Computed values

Ni6In2C (Fm-3m), neutral C interstitial, 36-atom cell by optB88-vdW => DOS within ~0.4 eV of E_F 0.570 states/eV per atom
Bi2O2S (C2/c), Bi-site Pb, 1 in 16 by EV93 => maximum atom-resolved spin moment 0.157 μB
IrMn5 (P-62m) by MACE-MPA-0 (machine-learned potential) => single-crystal elastic constant C44 65.86 GPa, Poisson's ratio (Hill) 0.279, isotropic aggregate V_P 5.219 km s⁻¹, transverse wave speed c_T in a polycrystalline solid 2.890 km s⁻¹, θ_D^el 423.4 K
GeNi3Si2(100) surface (P2_1/m), 11.4 Å film by rev-vdW-DF2 => DOS within ~0.2 eV of E_F 0.364 states/eV per atom
CaGa6Pd4 (P-6m2), Ga-site Al (11-fold site), 8.33% Al by MS1 => DOS within ~0.4 eV of E_F 0.341 states/eV per atom
LaO2SbY(100) surface (I4mm), 9.8 Å film by PBEsol (remark: doubtful) => vacuum work function 2.77 eV
orthorhombic BaSi2, Si-site Cu (site 2 of 3), 1 in 16 by r2SCAN => a 8.783 Å, lattice constant b 6.763 Å, c 11.82 Å, mean dopant–neighbour distance over the 3 closest atoms 2.452 Å, relative change in volume per atom -1.000 %
BiGe2Na2SbTe6 (Cm) by PET-MAD-S 1.6 (machine-learned potential) => K_0 32 GPa
GeMg2 (P31m), neutral H interstitial, 27-atom cell by rev-vdW-DF2 => DOS within ~0.4 eV of E_F 0.212 states/eV per atom
Se4Te2Zr3 (C2/m), 2D slab, 1 layer by HSE06+D3(BJ) => VBM depth below vacuum 5.37 eV
HfRh4SiZn2 (P4/mmm), Si-site Sb, 1 in 4 by optPBE-vdW => DOS within ~0.4 eV of E_F 0.286 states/eV per atom
Ba2F6Ni(10-10) surface (P-3m1), 9.9 Å film by LDA+U => calculated energy band gap 4.17 eV